DFT (r2SCAN) predicts that the (101) CaBiS2I surface (C2/m) has a surface energy of 0.2 J/m^2.
DFT (r2SCAN) predicts that the (321) CaCu3Ir4O12 surface (Im-3) has a surface energy of 1.5 J/m^2.
DFT (r2SCAN) predicts that the (21-30) surface of CoRh3Al10 (P63/mmc) (no spin) has a surface energy of 1.7 J/m^2.
r2SCAN+rVV10 predicts that the (110) RbLaSe4 surface (P4/nbm) (remark: may be polar) has a surface energy of 0.8 J/m^2.
r2SCAN+rVV10 gives the (110) CsCl-type CaHg surface (Pm-3m) a surface energy of 0.8 J/m^2.
DFT (r2SCAN) predicts that the (02-21) HfZr3O surface (R-3) has a surface energy of 2.0 J/m^2.
r2SCAN+rVV10 predicts that the (103) Ag2MgGeTe4 surface (I-4) has a surface energy of 0.5 J/m^2.
DFT (r2SCAN) gives the (210) Ti2Ga5 surface (P4/mbm) a surface energy of 1.4 J/m^2.
DFT (r2SCAN) gives the (11-21) surface of Ni2Si (P-62m) (no spin) a surface energy of 1.9 J/m^2.
r2SCAN+rVV10 gives the (221) surface of SrCu (Pm-3m) a surface energy of 0.6 J/m^2.
DFT (r2SCAN) predicts that the (110) NaInSi2O6 pyroxene surface has a surface energy of 1.0 J/m^2.
r2SCAN+rVV10 gives the (110) Y3ZrO surface (Pm-3m) a surface energy of 1.4 J/m^2.
r2SCAN+rVV10 predicts that the (11-1) CuIn3Al8Sb12 surface (P1) has a surface energy of 0.7 J/m^2.
DFT (r2SCAN) gives the (100) Na23Ba6Ag surface (Fm-3m) a surface energy of 0.3 J/m^2.
DFT (r2SCAN) predicts that the (133) Ca2TmCu6Ge6 surface (Fmmm) has a surface energy of 1.0 J/m^2.
DFT (r2SCAN) predicts that the (210) surface of TlMgF3 (Pm-3m) has a surface energy of 0.6 J/m^2.